First-principles data

compound & space group & system & functional & remark & result \\
\hline
orthorhombic Cl2 H2 Mn1 O1 & Pnma & phosphorus substituting for oxygen, 12.5% P doping & DSH & doubtful: the k-mesh, or the interpolation on it, may be too coarse & computed width of the largest electronic gap close to EF 5.092 eV; computed ε(lowest unoccupied) − ε(highest occupied) 5.092 eV \\
δ-Al3Ni2 & P-3m1 & Ru substituting for Ni, 1 in 12 & DFT (r2SCAN) & - & ΔE_sub 0.5 eV \\
tetragonal Ga2 Ni1 Rh3 & P4/mmm & (1 1 0) facet, 8.4-Å-thick slab & r2SCAN+rVV10 & - & electron work function 4.8 eV \\
monoclinic Ba2 Li2 S5 Zr1 & C2/m & - & DFT (PBEsol) & - & bulk modulus B0 45 GPa \\